The Ir_Ga defect in alpha-Ga2O3 in R-3c, no. 167 was studied in hybrid DFT (HSE06), where its distance between Ir and its nearest neighbor O in the +3 charge state equals 1.87 Å, its off-center distance of the Ir dopant, charge state +3 equals 0.15 Å, its distance between Ir and its nearest neighbor O in the +2 charge state equals 1.86 Å, its off-center distance of the Ir dopant, charge state +2 equals 0.15 Å, its distance between Ir and its nearest neighbor O in the +1 charge state equals 1.97 Å and its off-center distance of the Ir dopant, charge state +1 equals 0.13 Å.